{"formula": "β-Si3N4(0001) surface terminated with 6.0 NH2 and 6.0 NH per nm²", "case": "band of the antisymmetric Mo-F stretch of F bonded to Mo (mixed with the motion of the slab's own bonds; the higher in wavenumber of 2 such; 2 modes per cell) at the reacting site after the step N-MoF5* + NH3 → N-MoF4(NH2)* + HF (earlier: MoF6 binds at N-H and loses F as HF; one surface proton had also moved), cell area 1.5 nm²", "xc": "DFT (PBEsol)", "remark": "not checked against measurements; the product may have lower forms; less sure, as it couples to atoms that were held", "IR intensity per cell with the field normal to the surface [km/mol]": 61}